reaction Pt(CH2CHCH2)2* → Pt(CH2CHCH2)* + CH2CHCH2* on Si-terminated PtSi(011) (axes b < a < c) precovered with 5.7 I per nm², surface cell area 1.58 nm²; rev-vdW-DF2 (remark: the layer rearranges into a higher form than its reference, and a lower one may exist); Pt-C bond length in the transition state (breaking bond): 2.93 Å; abs(ν_imag) at the TS, rigid slab: 48 cm-1; net adsorbate charge at the transition state from Bader analysis: -1.54 e; ΔE_ZPE‡ for the forward reaction: -0.04 eV